Ni2PtTe6 (No. 148); GGA-PBEsol; calculated density 8.782 g cm⁻³; mean nearest-neighbour distance 2.583 Å; unit-cell parameter a 6.766 Å; length of lattice vector c 15.43 Å; average distance from Pt to its 6 nearest neighbors 2.683 Å; average distance from Ni to its 6 nearest neighbors 2.572 Å
Y2CuNi (P4/mmm); r²SCAN; calculated density 6.243 g cm⁻³; mean nearest-neighbour distance 2.946 Å; unit-cell parameter a 3.413 Å; length of lattice vector c 6.853 Å; Cu-site bond length averaged over the 8 nearest neighbours 2.988 Å
InGaPSb (No. 9); HSE; calculated density 5.195 g cm⁻³; mean nearest-neighbour distance 2.502 Å; unit-cell parameter a 8.523 Å; lattice parameter b 8.522 Å; length of lattice vector c 7.261 Å; interaxial angle β in the conventional cell 125.1 °
GeNH6F (No. 160); r2SCAN+D3(BJ); calculated density 2.032 g cm⁻³; mean nearest-neighbour distance 1.319 Å; unit-cell parameter a 4.598 Å; Ge-site bond length averaged over the 3 nearest neighbours 1.509 Å
Na3Sr3Zn3Bi2As (No. 44); r²SCAN; calculated density 5.038 g cm⁻³; mean nearest-neighbour distance 3.201 Å; unit-cell parameter a 5.383 Å; lattice parameter b 16.28 Å; length of lattice vector c 7.680 Å; average distance from Bi to its 8 nearest neighbors 3.385 Å
Rh3Pd3Zn3In2Ga (No. 35); r²SCAN; calculated density 10.52 g cm⁻³; mean nearest-neighbour distance 2.620 Å; unit-cell parameter a 4.432 Å; lattice parameter b 13.30 Å; length of lattice vector c 6.018 Å; average distance from Ga to its 14 nearest neighbors 2.856 Å
RbCs2Bi (No. 225); HSE; calculated density 4.572 g cm⁻³; mean nearest-neighbour distance 4.043 Å; unit-cell parameter a 9.337 Å; Cs-site bond length averaged over the 8 nearest neighbours 4.043 Å
Sr4PbTe5 (No. 87); r²SCAN; calculated density 5.334 g cm⁻³; mean nearest-neighbour distance 3.324 Å; unit-cell parameter a 10.57 Å; length of lattice vector c 6.667 Å; Te-site bond length averaged over the 6 nearest neighbours 3.339 Å
Fr2SnCl4 (I4/mmm); HSE; calculated density 4.194 g cm⁻³; mean nearest-neighbour distance 3.018 Å; unit-cell parameter a 5.618 Å; length of lattice vector c 17.73 Å; Sn-site bond length averaged over the 6 nearest neighbours 2.813 Å
Sc2RuCu2 (No. 139); r²SCAN; calculated density 6.805 g cm⁻³; mean nearest-neighbour distance 2.675 Å; unit-cell parameter a 3.230 Å; length of lattice vector c 14.88 Å; Cu-site bond length averaged over the 14 nearest neighbours 2.875 Å
Ba2ZnPb (No. 225); r²SCAN; calculated density 6.089 g cm⁻³; mean nearest-neighbour distance 3.646 Å; unit-cell parameter a 8.420 Å; Pb-site bond length averaged over the 8 nearest neighbours 3.646 Å
Tl2MoCl6 (No. 225); r²SCAN; calculated density 4.979 g cm⁻³; mean nearest-neighbour distance 2.628 Å; unit-cell parameter a 9.855 Å; Mo-site bond length averaged over the 6 nearest neighbours 2.382 Å [experiment: a = 9.84 Å (K2PtCl6 type)]
Be3HgS4 (No. 215); r²SCAN; calculated density 4.329 g cm⁻³; mean nearest-neighbour distance 2.201 Å; unit-cell parameter a 5.149 Å; average distance from Be to its 4 nearest neighbors 2.164 Å; average distance from Hg to its 4 nearest neighbors 2.459 Å
ScCu2 (No. 191); r²SCAN; calculated density 6.190 g cm⁻³; mean nearest-neighbour distance 2.561 Å; unit-cell parameter a 4.181 Å; length of lattice vector c 3.049 Å; Cu-site bond length averaged over the 3 nearest neighbours 2.414 Å
V5Pt (No. 65); GGA-PBEsol; calculated density 9.437 g cm⁻³; mean nearest-neighbour distance 2.509 Å; unit-cell parameter a 4.284 Å; lattice parameter b 12.27 Å; length of lattice vector c 3.012 Å; first-shell ⟨d⟩ at the V site 2.721 Å
KRbGa2F6 (No. 1); r²SCAN; calculated density 3.472 g cm⁻³; mean nearest-neighbour distance 2.004 Å; unit-cell parameter a 4.524 Å; lattice parameter b 6.538 Å; length of lattice vector c 6.629 Å; average distance from Rb to its 8 nearest neighbors 2.883 Å